r²SCAN+rVV10 run on amorphous Zr50Pb25Ti25 oxide (remark: a learned potential made the glass) finished: mean Born charge (O) = -2.63 e, mean Born charge (Pb) = 3.17 e, mean Born charge (Ti) = 4.78 e, mean Born charge (Zr) = 5.24 e
r²SCAN+rVV10 run on melt-quenched amorphous Ge22Sb20Se25Te33 (remark: a learned potential made the glass) finished: mean Born charge (Ge) = 2.28 e, mean Born charge (Sb) = 3.22 e, mean Born charge (Se) = -2.22 e, mean Born charge (Te) = -1.81 e
r²SCAN+rVV10 run on amorphous Hf65Ba35 oxide (remark: a learned potential made the glass) finished: mean Born charge (Ba) = 2.79 e, mean Born charge (Hf) = 4.64 e, mean Born charge (O) = -2.42 e
r²SCAN+rVV10 run on melt-quenched amorphous Si0.36Al0.35Y0.29O1.68 (remark: a learned potential made the glass) finished: mean Born charge (Al) = 2.76 e, mean Born charge (O) = -1.88 e, mean Born charge (Si) = 3.18 e, mean Born charge (Y) = 3.62 e
r²SCAN+rVV10 run on amorphous Al82Si18 oxide (remark: a learned potential made the glass) finished: mean Born charge (Al) = 2.78 e, mean Born charge (O) = -1.79 e, mean Born charge (Si) = 3.16 e
r²SCAN+rVV10 run on melt-quenched amorphous Ge17Sb27Se56 (remark: a learned potential made the glass) finished: mean Born charge (Ge) = 2.25 e, mean Born charge (Sb) = 2.73 e, mean Born charge (Se) = -2.01 e
r²SCAN+rVV10 run on melt-quenched amorphous (SiO2)0.575(CaO)0.183(MgO)0.099(Na2O)0.11(Li2O)0.033 (remark: a learned potential made the glass) finished: mean Born charge (Ca) = 2.27 e, mean Born charge (Li) = 1.03 e, mean Born charge (Mg) = 1.97 e, mean Born charge (Na) = 1.08 e, mean Born charge (O) = -1.67 e, mean Born charge (Si) = 2.99 e
r²SCAN+rVV10 run on melt-quenched amorphous Ge23In5Te72 (remark: a learned potential made the glass) finished: mean Born charge (Ge) = 2.10 e, mean Born charge (In) = 2.99 e, mean Born charge (Te) = -0.86 e
r²SCAN+rVV10 run on melt-quenched amorphous In0.61Si0.2Mg0.19O1.505 (remark: a learned potential made the glass) finished: mean Born charge (In) = 3.19 e, mean Born charge (Mg) = 2.09 e, mean Born charge (O) = -1.98 e, mean Born charge (Si) = 3.18 e
r²SCAN+rVV10 run on amorphous Hf70Ta16Si14 oxide (remark: a learned potential made the glass) finished: mean Born charge (Hf) = 4.99 e, mean Born charge (O) = -2.36 e, mean Born charge (Si) = 3.62 e, mean Born charge (Ta) = 5.62 e
r²SCAN+rVV10 run on melt-quenched amorphous Si0.37Ti0.32Nb0.31O2.155 (remark: a learned potential made the glass) finished: mean Born charge (Nb) = 5.73 e, mean Born charge (O) = -2.17 e, mean Born charge (Si) = 3.84 e, mean Born charge (Ti) = 4.60 e
r²SCAN+rVV10 run on melt-quenched amorphous In0.61Zn0.3Sn0.09O1.4 (remark: a learned potential made the glass) finished: mean Born charge (In) = 3.26 e, mean Born charge (O) = -2.14 e, mean Born charge (Sn) = 3.99 e, mean Born charge (Zn) = 2.18 e
r²SCAN+rVV10 run on melt-quenched amorphous Si0.56B0.24Sr0.2O1.68 (remark: a learned potential made the glass) finished: mean Born charge (B) = 2.16 e, mean Born charge (O) = -1.66 e, mean Born charge (Si) = 3.18 e, mean Born charge (Sr) = 2.41 e
r²SCAN+rVV10 run on melt-quenched amorphous Si0.6Zn0.4O1.6 (remark: a learned potential made the glass) finished: mean Born charge (O) = -1.71 e, mean Born charge (Si) = 3.19 e, mean Born charge (Zn) = 2.00 e
r²SCAN+rVV10 run on a-Hf0.51Al0.29Ta0.2O1.96 (remark: a learned potential made the glass) finished: mean Born charge (Al) = 3.07 e, mean Born charge (Hf) = 4.89 e, mean Born charge (O) = -2.29 e, mean Born charge (Ta) = 5.44 e
r²SCAN+rVV10 run on amorphous N38H30B17Si15 at 1.950 g/cm³ (remark: a learned potential made the glass) finished: mean Born charge (B) = 1.87 e, mean Born charge (H) = 0.03 e, mean Born charge (N) = -1.97 e, mean Born charge (Si) = 2.81 e